DFT results

AuSn₂ (111) surface (Fm3̄m), thickness t = 15.3 Å by revPBE (remark: doubtful: it includes the strain energy of another functional's geometry) -> surface energy 0.26 J/m²
SrGaAl2As (P3m1), (11-20) surface, 6.4 Å film by r2SCAN -> surface energy 0.71 J/m²
WMoN (100) surface (I4̄m2), thickness t = 8.5 Å by r2SCAN -> surface energy 2.01 J/m²
ferroelectric lithium tantalate (112̄0) surface, thickness t = 10.4 Å by SevenNet-l3i5 (machine-learned potential) -> surface energy 1.12 J/m²